First-principles data

## underdense amorphous InGaZnO4 of density 5.53 g/cm³, H atom (neighbours Ga at 1.56 Å (which has 3 O); nearest O at 2.53 and 2.67 Å) at an O vacancy with one H 2.7 Å away (charge -1; as H on metal; the missing O was bonded to 1 Ga and 2 Zn; the metals nearest to the vacant site are Ga at 1.4 Å, Zn at 1.8 Å, Ga at 2.9 Å, Zn at 3.4 Å and Ga at 3.7 Å)
LAK on r2SCAN geometries results
remark: such values missed their lab check, which had only other elements; a learned potential made the glass; metals trap two of the electrons, and in HSE06 such forms are almost never as stable as charge +1
²H NMR quadrupolar coupling parameter C_Q: 0.077 MHz
EFG tensor asymmetry: 0.14

## amorphous In-Zn oxide (In:Zn = 1:2), H atom (of a hydroxyl; nearest O at 0.993 and 1.69 Å; its O has Zn at 2.01 Å (which has 3 O), In at 2.12 Å (5 O), In at 2.62 Å (7 O)) at an O vacancy holding two H (charge +2; as one H on metal and a hydroxyl; the missing O was bonded to 1 In and 3 Zn; nearest metals Zn at 1.9 Å, Zn at 2.0 Å, In at 2.2 Å, Zn at 2.2 Å and Zn at 2.8 Å)
HSE06 on r2SCAN geometries results
remark: such values missed their lab check, which had only other elements; a learned potential made the glass
²H NMR quadrupolar coupling parameter C_Q: 0.208 MHz
EFG tensor asymmetry: 0.08

## amorphous In-Ga-Zn oxide (In:Ga:Zn = 10:1:1), H atom (neighbours Zn at 1.54 Å (which has 3 O), Ga at 1.83 Å (4 O); nearest O at 2.22 and 2.55 Å) at an O vacancy with one H 3.3 Å away (charge -1; as H on metal; the missing O was bonded to 2 Ga and 1 Zn; the metals nearest to the vacant site are Ga at 1.6 Å, In at 2.0 Å, Ga at 2.2 Å, Zn at 3.3 Å and In at 3.7 Å)
DFT-r2SCAN results
remark: such values missed their lab check, which had only other elements; a learned potential made the glass; it may ionize in a larger cell; metals trap two of the electrons, and in HSE06 such forms are almost never as stable as charge +1; includes a lasting rearrangement of the glass
²H NMR quadrupolar coupling parameter C_Q: 0.084 MHz
EFG tensor asymmetry: 0.28

## amorphous indium gallium zinc oxide with an atomic ratio of In:Ga:Zn = 2:3:1, H atom (of a hydroxyl; nearest O at 1.022 and 1.50 Å; its O has Ga at 2.00 Å (which has 5 O), In at 2.14 Å (6 O)) at interstitial H (charge -1; as a hydroxyl; nearest metals In at 2.3 Å, Ga at 2.5 Å, Ga at 2.6 Å, Ga at 2.7 Å and Zn at 3.0 Å)
HSE06 on r2SCAN geometries results
remark: such values missed their lab check, which had only other elements; a learned potential made the glass; metals trap two of the electrons, and in HSE06 such forms are almost never as stable as charge +1; includes a lasting rearrangement of the glass
²H NMR quadrupolar coupling parameter C_Q: 0.144 MHz
EFG tensor asymmetry: 0.12

## amorphous In-Ga-O with In:Ga = 1:2, H atom (neighbours Ga at 1.68 Å (which has 4 O), In at 1.92 Å (5 O); nearest O at 2.38 and 2.49 Å; H at 2.04 Å) at an O vacancy holding two H (charge 0; as two H on metals; the missing O was bonded to 1 In and 2 Ga; nearest metals Ga at 2.0 Å, Ga at 2.2 Å, In at 2.3 Å, Ga at 2.8 Å and Ga at 3.5 Å)
DFT-r2SCAN results
remark: such values missed their lab check, which had only other elements; a learned potential made the glass
²H NMR quadrupolar coupling parameter C_Q: 0.071 MHz
EFG tensor asymmetry: 0.20